Simulation summary

At the r2SCAN shifted to the HSE06 gap level, KAsH2 [No. 59] shows an index of refraction for a-polarized light (589 nm) of 1.87, a refractive index at 589 nm for light polarized along b of 2.08 and a real part of the refractive index for E ∥ c at 589 nm of 1.95.